cubic Heusler Mn3Ge by PET-OMat-S (machine-learned potential) => mean atomic volume 11.8 Å³ per atom
3R-NbSe2, isolated sheet, 2 layers by optB86b-vdW => mean density of states in a window of roughly ±0.2 eV centred on E_F 0.873 states/eV per atom
AlVC2 (space group P63mc), Si on the Al site (Si_Al), 1 in 8 by DFT-LDA (remark: doubtful) => net spin magnetization integrated over the cell 0.255 μB, maximum atom-resolved spin moment 0.079 μB
Bi2Sb2Se3Te3 (space group Cm) by SevenNet-l3i5+D3(BJ) (machine-learned potential) => Hill-averaged shear modulus G_H 15.46 GPa, modulus of elasticity (Hill average) 40.83 GPa, ν_H 0.321
HfTiO4 (space group P2/c), (001) slab, 5.1 Å film by DFT (PBE) => surface energy σ 1.05 J/m²
TiNbC2 (space group R-3m), Ta substituting for Nb, 1 in 7 by DFT (PBEsol) => lattice parameter a 3.097 Å, lattice parameter c 15.12 Å, avg. dopant–NN distance (6 neighbors) 2.198 Å, ΔV_atom/V_atom -0.011 %
NbWSe4 (space group Cm), isolated sheet, 2 layers by DFT-LDA => mean density of states in a window of roughly ±0.2 eV centred on E_F 0.530 states/eV per atom
SrCu2Sb2 (space group P4/nmm), (100) slab, 4.5 Å film by r2SCAN meta-GGA => average distance from each atom to its closest neighbor 2.674 Å, slab thickness between the outermost nuclei 2.955 Å, min. internuclear distance 2.550 Å
GeSb2SeTe3 (space group R3m), neutral vacancy on the Te sublattice (V_Te) (next to 6 Sb), under -1.5% of biaxial strain in the (0001) plane (on the ordered crystal's own axes), 28-atom cell, from the pure elements by rVV10 => ΔE_f 1.44 eV
GeC (space group R3m), neutral vacancy on the Ge sublattice (V_Ge) (site 4 of 5), 30-atom cell, Ge-rich by DFT (PBEsol) => ΔE_f 7.08 eV
MnCo (space group P-6m2), (11-20) slab, 4.9 Å film by DFT (PBEsol) (remark: doubtful) => average distance from each atom to its closest neighbor 2.352 Å, slab thickness between the outermost nuclei 3.814 Å, min. internuclear distance 2.318 Å
AlCu (space group R-3m), (10-10) slab, 7.1 Å film by PBE+rVV10L => mean density of states in a window of roughly ±0.2 eV centred on E_F 0.286 states/eV per atom
anatase HfO2 (space group I41/amd), (001) surface, 13.2 Å film by DFT (PBE) => ionization energy 5.88 eV
TiNbO4 (space group P21/c) by MACE-MPA-0 (machine-learned potential) => wavenumber of the lowest-lying optical phonon at the Brillouin zone centre (negative if imaginary) -63.76 cm-1
TlBiSSe (space group C2/m), (100) slab, 22.6 Å film by DFT (PBE) => ionization energy 4.19 eV
Hf2SiGeO8 (space group Immm) by DFT (PBEsol) => lattice parameter a 5.995 Å, unit-cell parameter b 6.417 Å, lattice parameter c 6.549 Å, ρ 7.720 g/cm³, average distance from each atom to its closest neighbor 1.869 Å, average distance between Hf and its 6 nearest neighbours 2.052 Å
Sb2S3 (space group R-3m), isolated sheet, 2 layers by optB88-vdW => computed bandgap energy 0.53 eV [lab value: bulk Sb2S3 (orthorhombic, Pnma): band gap 1.7 eV (300 K)]
beta-GaAlO3 (space group C2/m), (100) surface, 11.9 Å film by r2SCAN meta-GGA => electron affinity χ 3.34 eV
Hf2ZrC3 (space group P2/m), B on the C site (B_C) (site 1 of 4), 16.7% B by DFT (PBEsol) => lattice parameter a 5.709 Å, unit-cell parameter b 3.285 Å, lattice parameter c 8.091 Å, avg. dopant–NN distance (6 neighbors) 2.370 Å, ΔV_atom/V_atom 1.712 %
CdZnTe2 (space group P3m1), (11-20) slab, 6.6 Å film by PBE0@PBE => computed smallest direct gap 3.373 eV
GeS2 (space group P42/nmc), neutral interstitial O (O_i), 24-atom cell, S-rich by MACE-MPA-0+D3(BJ) (machine-learned potential) => ΔE_f -0.64 eV
GeSb2Se2Te2, neutral vacancy on the Se sublattice (V_Se) (next to 3 Sb) in a sheet, 28-atom cell by HSE06 hybrid DFT (remark: doubtful) => ionization energy 6.08 eV
Sc2O3 (space group P-3m1) by HSE06 hybrid DFT => computed bandgap energy 5.22 eV [lab value: Sc2O3 (Ia-3): band gap 6.0 eV (approximate)]
NbWTe4 (space group Cm), isolated sheet, 1 layer by DFT-LDA => cleaving energy 0.43 J/m²
Ge2NCl (space group Pmn21), isolated sheet, 1 layer by DFT (PBE) => computed smallest direct gap 1.176 eV
InAl2As3 (space group I-4m2), (100) slab, 8.2 Å film by SCAN => computed bandgap energy 1.25 eV
LaPd2Sb2 (space group P4/nmm), (100) surface, 4.6 Å film by r2SCAN meta-GGA => surface energy σ 0.70 J/m²
HfZrCrN3 (space group P3m1), Al substituting for Cr, 1 in 6 by r2SCAN+rVV10 (remark: doubtful) => net spin magnetization integrated over the cell 2.719 μB
Co, (001)-oriented slab, about 12 Å thick by RPBE => mean density of states in a window of roughly ±0.2 eV centred on E_F 1.196 states/eV per atom, degree of spin polarisation around E_F -77.26 %, maximum atom-resolved spin moment 1.832 μB
Ga2AlIn3P4As2 (space group Cm) by PBE+D3(BJ) (remark: doubtful: it includes the strain energy of another functional's geometry) => ΔH_mix relative to GaAl2P2As (Cm) and GaIn2P2As (Cm) 7.241 meV per atom
Co3Ni2Si10 (space group R-3m) by DFT-LDA (remark: doubtful: it includes the strain energy of another functional's geometry) => formation energy from the elements -0.57 eV per atom
Cd2AsI (space group R3m) by DFT (PBEsol) (remark: without LO-TO splitting) => top zone-centre optical mode 209 cm-1